Calculated properties

Crystal & Case & Functional & Remark & Result \\
\hline
bare Mo(110) surface & reaction BuPO3H2 → C4H10O3P* + H* (by C-H scission; BuPO3H2 = butylphosphonic acid), 1.12 nm² surface unit cell & RPBE//r2SCAN+rVV10 & not checked against measurements & reaction energy (from the separated reactants to the adsorbed products, with the surface annealed) -0.32 eV \\
reaction Ru(acac)* → Ru(CH3C(O)CHC(CH2)O)* + H* on Ru(10-11) & acac: acetylacetonate & rev-vdW-DF2 & this method puts whole depositions too far uphill; close to its periodic image, so may depend on the cell's size & reaction energy (each species adsorbed separately) -0.56 eV \\